Calculations on Ta on Zn's site in MgZn3Se4 [P-43m] (an ordered alloy) with r²SCAN yield a Bader charge of the Ta atom in charge state +3 of 1.94 e, a Bader charge of the Ta atom in charge state +2 of 1.75 e and a Bader charge of the Ta atom in charge state +1 of 1.51 e.

With r²SCAN, we obtain for interstitial tantalum (Ta_i) in ordered ZnSe0.25S0.75 [No. 215] (ordered phase of the alloy) a Bader charge of the Ta atom in charge state +5 of 2.02 e, a Bader charge of the Ta atom in charge state +3 of 1.60 e, a Bader charge of the Ta atom in charge state +2 of 1.31 e, a Bader charge of the Ta atom in charge state +1 of 1.25 e and a Bader charge of the Ta atom in charge state -1 of 1.28 e.

With r2SCAN+rVV10, we obtain for interstitial Ta in cristobalite-like GeSe2 [I-42d] a Bader charge of the Ta atom in charge state +3 of 1.66 e, a Bader charge of the Ta atom in charge state +2 of 1.65 e, a Bader charge of the Ta atom in charge state 0 of 1.61 e, a Bader charge of the Ta atom in charge state -2 of 1.52 e and a Bader charge of the Ta atom in charge state -3 of 1.59 e.

Calculations on tantalum replacing antimony (Ta_Sb) in stibnite Sb2S3 (substitutional on Wyckoff letter c (multiplicity 4), sulfur coordination number 5, mean neighbour distance 2.70 Å) with r2SCAN+rVV10 yield a Bader charge of the Ta atom in charge state +2 of 2.19 e, a Bader charge of the Ta atom in charge state +1 of 2.04 e, a Bader charge of the Ta atom in charge state -1 of 2.01 e and a Bader charge of the Ta atom in charge state -2 of 1.82 e.

Calculations on interstitial tantalum (Ta_i) in rhombohedral Bi2Te3 [No. 166] with r2SCAN+rVV10 (remark: this charge state isn't settled) yield a Bader charge of the Ta atom in charge state +2 of 1.16 e.

Calculations on interstitial tantalum (Ta_i) in zircon-type HfSiO4 with r²SCAN (remark: this charge state isn't settled; may be far off, from a poor partition) yield a Bader charge of the Ta atom in charge state -1 of 1.08 e, a Bader charge of the Ta atom in charge state -2 of 0.76 e, a Bader charge of the Ta atom in charge state -4 of 1.52 e and a Bader charge of the Ta atom in charge state -5 of 1.31 e.